crystal  symmetry  case  method  remark  result
gas-phase reaction BiH2(SH) → BiH + H2S  -  -  PBE0-D3(BJ)  not checked against measurements; the products need a change of spin  ΔH‡ (298 K), one step 115.2 kJ mol⁻¹; one-step activation entropy at 298 K and 1 bar -1 J/(mol K)
single Cl adatom on clean TiN(100)  -  -  transition-state theory on RPBE with r2SCAN+rVV10's prefactor  the same calculation in r2SCAN+rVV10 missed its lab check on barriers; the program warned about an electronic state  single-path hopping rate in the most favourable direction at 25 °C 1.3e+06 s⁻¹; single-path hopping rate in the most favourable direction at 100 °C 2.3e+07 s⁻¹; single-path hopping rate in the most favourable direction at 250 °C 6.1e+08 s⁻¹; single-path hopping rate in the most favourable direction at 400 °C 3.7e+09 s⁻¹
amorphous SiO₂ with a surface OH density of 4.1 nm⁻²  -  C atom (in C9H24HfN3; bonded to 3 H and C; one of 3 alike) of the adsorbed product of the step O-H* + Hf(NEtMe)4 → O-Hf(NEtMe)3* + HNEtMe, coverage 0.69 × 10¹⁴ cm⁻²  r2SCAN ΔSCF on r2SCAN+rVV10 geometries  not checked against measurements; one small patch, and a learned potential made the glass; the surface is metastable, as it has a lower form; the product may have lower forms  shift in C 1s binding energy from that of C bonded to 3 H and another C in tetrakis(ethylmethylamino)hafnium vapour 0.16 eV; initial-state part of the C 1s shift (relative to C bonded to 3 H and C in gaseous Hf(NEtMe)4) 0.76 eV; final-state (screening) part of the C 1s shift (relative to C bonded to 3 H and C in gaseous Hf(NEtMe)4) -0.60 eV
W  #229  O interstitial (Oᵢ)  LAK + defect scattering theory  spin-orbit coupling would change it  residual resistivity per atomic percent in the dilute limit 8.07 μΩ cm per at.%
TlTe  #140  crystal structure from r2SCAN  PBEsol + Boltzmann transport with a constant mean free path  not checked against measurements; without dispersion, so weakly bound layers or chains may lie too far apart  transverse Lorentz-force magnetoresistance Δρ/ρ (mean over three axes, B × MFP = 100 T nm) 4.8 %; transverse Lorentz-force magnetoresistance Δρ/ρ (mean over three axes, B × MFP = 1000 T nm) 77 %; orbital magnetoresistance with field parallel to current (average of three axes, B times mean free path = 100 T nm) 2.5 %; orbital magnetoresistance with field parallel to current (average of three axes, B times mean free path = 1000 T nm) 22 %
a-In–Ga–Zn–O with cation ratio In:Ga:Zn = 2:1:2  -  Zn atom (bonded to 4 O; 2.67 Å from the defect) at an O vacancy holding two H (charge +2; as one H on metal and a hydroxyl; the missing O was bonded to 1 In, 1 Ga and 2 Zn; nearest metals Zn at 1.8 Å, Zn at 2.0 Å, Ga at 2.2 Å, In at 2.9 Å and Zn at 3.3 Å)  HSE06 on r2SCAN geometries  such values missed their lab check; a learned potential made the glass  C_Q(⁶⁷Zn) -23.0 MHz
splitting of a free, rearranged RuO₃F₂⁺ ion into neutral RuO₃F and a singly charged fluorine cation  -  -  ωB97M-V//ωB97X-D3(BJ)  not checked against measurements; the double hybrid and the other functionals disagree; unsure, as CCSD(T) disagrees  0 K dissociation energy 9.11 eV
BaGe  #63  unit cell chosen so that c < a < b  RPBE + Boltzmann transport with electron-phonon scattering  the same calculation in r2SCAN missed its lab check  phonon-limited electrical resistivity along a at 295 K 60.9 μΩ·cm; ρ_b(295 K), phonon-limited 318 μΩ·cm; ρ_c(295 K), phonon-limited 32.3 μΩ·cm; phonon-limited resistivity 3/Tr(σ) at 295 K 59.3 μΩ·cm; electron mean free path λ at 295 K, from the ρλ product and the phonon-limited resistivity 8.29 nm